Computed values

We ran PBEsol on antisite disorder in VSi2 in P6222 (long-range order parameter 0.76, where 1 is ordered and 0 random, begun with parallel moments) and found that its approximate V share of the projected DOS at the Fermi level is 89 % and its approximate Si share of the projected DOS at the Fermi level is 11 %.
When random substitution of nickel by fluorine in Ni₂Al₃ in P3̄m1 (Ni-site fraction 15%, overall site fraction 6.0/100) is calculated with r2SCAN on PBEsol geometries (remark: many defects may have changed form on relaxing), the approximate Al share of the projected DOS at the Fermi level is 19 %, the approximate Ni share of the projected DOS at the Fermi level is 80 % and the approximate F share of the projected DOS at the Fermi level is 1 %.
We ran r2SCAN on PBEsol geometries on random substitution of rhodium by germanium in Rh in Fm3̄m (defect-to-lattice-site ratio 2.9:100) and found that its approximate Rh share of the projected DOS at the Fermi level is 100 % and its approximate Ge share of the projected DOS at the Fermi level is 0.0 %.